With PET-MAD-S 1.6 (machine-learned potential), we obtain for ordered LuAs0.75P0.25 [Pm-3m, no. 221] a lowest optical phonon at the zone centre (negative if imaginary) of 84.00 cm⁻¹.

With r2SCAN+rVV10, we obtain for Mg4HfN4 [P-43m, no. 215] a hole mass (harmonic mean over directions) of 1.226 m_e.

With GGA-PBEsol, we obtain for Sc2FeO3S [P-6m2, no. 187] (↑↓↑↓ spin stacking of (10-10) planes) a volume of 14 Å³ per atom.

With MACE-MPA-0 (machine-learned potential), we obtain for LiC [Immm] (+4.5% biaxial strain in the (001) plane) an energy relative to the unstrained cell of 17.84 meV/atom and a mean in-plane stress, positive in tension of 4.649 GPa.